crystal & space group & system & functional & remark & result \\
\hline
tetragonal AgLiO & No. 123 & at 2.5 GPa & PET-OMAD-S (machine-learned potential) & - & lowest Γ-point phonon frequency excluding acoustic modes (imaginary reported as negative) 88.53 1/cm \\
cubic Be₂Ge & No. 225 & - & MACE-MPA-0 (machine-learned potential) & - & lowest Γ-point phonon frequency excluding acoustic modes (imaginary reported as negative) 288.6 1/cm \\
tetragonal B₂CLi₂Y & No. 139 & - & PET-OMat-S (machine-learned potential) & - & lowest Γ-point phonon frequency excluding acoustic modes (imaginary reported as negative) 110.2 1/cm \\
tetragonal FeLa₂O₆Sc & No. 123 & - & MACE-MPA-0 (machine-learned potential) & - & lowest Γ-point phonon frequency excluding acoustic modes (imaginary reported as negative) -131.4 1/cm \\
rhombohedral PbSn & No. 166 & biaxially strained by +3% in the (101̄0) plane & r2SCAN meta-GGA & - & lowest Γ-point phonon frequency excluding acoustic modes (imaginary reported as negative) 14.74 1/cm \\
tetragonal Ni₂Ta & No. 139 & - & EAM (force field) & doubtful: it relaxed to a cell whose proportions differ from the given one's by over 8% & lowest Γ-point phonon frequency excluding acoustic modes (imaginary reported as negative) 172.3 1/cm \\
trigonal In₄SSeTe₂ & No. 156 & biaxially strained by -1% in the (0001) plane & PBE+D3(BJ) & - & lowest Γ-point phonon frequency excluding acoustic modes (imaginary reported as negative) 17.51 1/cm \\
PtS₂ (platinum disulfide) & - & free-standing 2D crystal & GGA-PBE & - & lowest Γ-point phonon frequency excluding acoustic modes (imaginary reported as negative) 291.0 1/cm \\
cubic Ba₂GaO₆Os & No. 225 & - & MACE-MPA-0 (machine-learned potential) & not the ground state & lowest Γ-point phonon frequency excluding acoustic modes (imaginary reported as negative) 121.0 1/cm \\
cubic AgBa₂Sb & No. 225 & biaxially strained by -1% in the (110) plane & MACE-MPA-0 (machine-learned potential) & - & lowest Γ-point phonon frequency excluding acoustic modes (imaginary reported as negative) 56.91 1/cm \\
Cu3TaTe4 & P-43m & - & GGA-PBE & - & lowest Γ-point phonon frequency excluding acoustic modes (imaginary reported as negative) 61.04 1/cm \\
cubic CuO₃W & No. 221 & - & PET-OMat-S (machine-learned potential) & - & lowest Γ-point phonon frequency excluding acoustic modes (imaginary reported as negative) -83.39 1/cm \\
rhombohedral AlAs₅Ga₃Tl & No. 160 & - & GFN1-xTB (tight binding) & - & lowest Γ-point phonon frequency excluding acoustic modes (imaginary reported as negative) 21.28 1/cm \\
cubic HfO₃Sn & No. 221 & - & PBE+U & - & lowest Γ-point phonon frequency excluding acoustic modes (imaginary reported as negative) -164.1 1/cm; relative permittivity ε_r (electronic contribution, averaged over directions) 7.382; long-wavelength refractive index n_∞ averaged over polarisation directions 2.717; birefringence (n_e − n_o) 0.000 \\
rhombohedral KO₃RbSn₂ & No. 166 & biaxially strained by +1% in the (0001) plane & GGA-PBE & - & lowest Γ-point phonon frequency excluding acoustic modes (imaginary reported as negative) -45.47 1/cm \\
tetragonal HfSb₂SrTe₂ & No. 99 & - & GGA-PBEsol & - & lowest Γ-point phonon frequency excluding acoustic modes (imaginary reported as negative) 51.16 1/cm \\
Ge3Si & P-4m2 & - & PET-MAD-S 1.6 (machine-learned potential) & - & lowest Γ-point phonon frequency excluding acoustic modes (imaginary reported as negative) 93.27 1/cm \\
cubic BiKO₆Sn₂ & No. 225 & - & MACE-MPA-0 (machine-learned potential) & - & lowest Γ-point phonon frequency excluding acoustic modes (imaginary reported as negative) -253.1 1/cm \\
CsCaBr3 & Pm-3m & on the lattice of CsPbBr3 & MACE-MPA-0 (machine-learned potential) & - & lowest Γ-point phonon frequency excluding acoustic modes (imaginary reported as negative) 12.95 1/cm \\
trigonal Al₂GaInN₄ & No. 156 & - & GGA-PBEsol & - & lowest Γ-point phonon frequency excluding acoustic modes (imaginary reported as negative) 82.63 1/cm \\
monoclinic Ge₅PbSi₄ & No. 8 & - & PET-OMat-S (machine-learned potential) & - & lowest Γ-point phonon frequency excluding acoustic modes (imaginary reported as negative) 38.86 1/cm \\
rhombohedral HgTe₂Zn & No. 160 & biaxially strained by +2% in the (0001) plane & DFT-LDA & - & lowest Γ-point phonon frequency excluding acoustic modes (imaginary reported as negative) 29.20 1/cm \\
SnSrTa2O6 & P4/mmm & - & GGA-PBEsol & - & lowest Γ-point phonon frequency excluding acoustic modes (imaginary reported as negative) -41.82 1/cm \\
Ga2AlB3N6 & P3m1 & - & PET-OMat-S (machine-learned potential) & - & lowest Γ-point phonon frequency excluding acoustic modes (imaginary reported as negative) 103.9 1/cm \\